First-principles data

1. surface reaction SiH3_ads → SiH2_ads + H_ads on Ti5Si3(0001), Si/Ti termination: harmonic transition-state theory on optB88-vdW//rev-vdW-DF2 (remark: the same calculation in rev-vdW-DF2 missed its lab check on barriers; the program warned about an electronic state) log10 of the forward rate constant in s⁻¹ (200 °C) 7.3, log10 of the forward rate constant in s⁻¹ (300 °C) 8.3, log10 of the forward rate constant in s⁻¹ (400 °C) 9.0, log10 of the backward rate constant in s⁻¹ (300 °C, per site at unit coverages) 2.8
2. α-Al2O3 [R-3c], pair made of substitutional carbon on the oxygen site and a vacant oxygen site, charge +2, atom: Al with 4 O at 1.80 to 2.09 Å and 1 C at 1.96 Å, 2.0 Å from the defect: HSE06 ΔSCF on r2SCAN geometries (remark: such values missed their lab check, which had only other elements) core-level Al 2p binding-energy shift (relative to the perfect crystal) 0.18 eV
3. amorphous InGaZnO4, Ga atom (bonded to 4 O; 3.56 Å from the defect) at interstitial H (charge -1; as H on metal; nearest metals Zn at 1.7 Å, Zn at 1.7 Å, In at 2.6 Å, Ga at 3.3 Å and Zn at 3.3 Å): r2SCAN (remark: not checked against measurements; a learned potential made the glass; usually not the lowest form at this charge; without the cell's charged background, about 0.2 eV higher per unit of positive charge; with the core hole its sign may differ) initial-state Ga 1s binding-energy shift (relative to its element's mean in the defect-free film) -0.35 eV, initial-state Ga 1s binding-energy shift (relative to the same atom without the defect) -0.04 eV
4. a Si vacancy with added 2 H near the interface of HfO2/SiO2 on Si0.75Ge0.25(001) strained to Si, 3.1 Å into the Si0.75Ge0.25 from interface 1, the upper (001) face of Si0.75Ge0.25 against SiO2: r2SCAN (remark: one site in one model; this method missed its lab check) Si-H bond length (charge state 0) 1.476 Å, harmonic Si-H stretch wavenumber (charge state 0) 2240 cm-1, anharmonic Si-H stretch wavenumber (charge state 0) 2163 cm-1, harmonic Si-D stretch wavenumber (charge state 0) 1612 cm-1, anharmonic Si-D stretch wavenumber (charge state 0) 1572 cm-1
5. gaseous MoF⁺, cation of: molybdenum monofluoride: ωB97M-V//ωB97X-D3(BJ) ground-state spin multiplicity 5
6. hydroxylated (101) face of α-cristobalite SiO2 with 4.9 OH nm⁻² present as single silanols, band of the antisymmetric C-H stretch of CH2 bonded to C and Si (mixed with the antisymmetric C-H stretch of CH2 bonded to two C; one mode per cell) at the reacting site after the step O-H* + Si(nPr)Cl3 → O-Si(nPr)Cl2* + HCl, 1.6 nm² surface cell: PBEsol (remark: not checked against measurements; the product may have lower forms) infrared intensity (per cell, field normal to the surface) 0.0 km/mol
7. CNH2* → CNH* + H* on Ru(10-15): r2SCAN+rVV10//rev-vdW-DF2 (remark: the same calculation in rev-vdW-DF2 missed its lab check) activation barrier from the adsorbed reactant 0.83 eV
8. rutile SnO2 [P42/mnm], substitutional nitrogen on the oxygen site, ground-state structure at each charge state q: HSE06 (remark: the supercell may bias an open shell's anisotropy; not checked against measurements) transition level above the valence band top at a hydrostatic volume change of -1.5% (0/-1) 2.499 eV, transition level above the valence band top at a hydrostatic volume change of +1.5% (0/-1) 2.477 eV, transition level above the valence band top at -2% biaxial strain in the (001) plane (0/-1) 2.502 eV, transition level above the valence band top at +2% biaxial strain in the (001) plane (0/-1) 2.470 eV, transition level above the valence band top at -1% strain under uniaxial stress along [100] (0/-1) 2.493 eV, transition level above the valence band top at +1% strain under uniaxial stress along [100] (0/-1) 2.490 eV